First-principles data

1. ordered Al₀.₅In₀.₅Se in I4/mcm: GGA-PBEsol volume 24 Å³/atom